Computed values

| crystal | case | functional | remark | Bader charge on the reacting Cu atom in the transition state [e] | Bader charge on the reacting Hf atom in the transition state [e] | Bader charge on the reacting O atom in the transition state [e] |
|---|---|---|---|---|---|---|
| clean Cu(111) | reaction Hf(OtBu)4 → Hf(OtBu)3* + OtBu* (Hf(OtBu)4 = tetrakis(tert-butoxo)hafnium) at a full inhibitor layer of ethanol (bound by EtOH → C2H5O* + ½ H2; 4.7 per nm²), 1.48 nm² surface unit cell | r2SCAN+rVV10 | the inhibitors move aside, over an unknown barrier | 0.20 | 2.56 | -1.16 |